First-principles data

According to HSE06 + spin-orbit coupling, electrons in Ag4P2S7 [C2/c] has a Seebeck coefficient at 900 K (doping 1e+21 per cm³) of -110 μV/K.
According to r²SCAN + spin-orbit coupling, CrVS3 [P21/m, no. 11] has an orbital moments (spins along b, Cr) of -0.014 μB, an orbital moments (spins along [1 0 −0.15], Cr) of -0.015 μB and an orbital moments (spins along [1 0 −0.15], V) of -0.023 μB.
According to HSE06, the Si(Al) defect in TlAlGeS3 [P21/m, no. 11] (remark: further charges may be stable) has a transition level above valence band (+1/-1) of 0.94 eV and a transition level below conduction band (+1/-1) of 0.17 eV.
At the r²SCAN level, Hf2MnPt [P4/mmm, no. 123] shows a field gradient Vzz (Pt) of -20.1 ×10²¹ V/m² and a field gradient's asymmetry (Pt) of 0.00.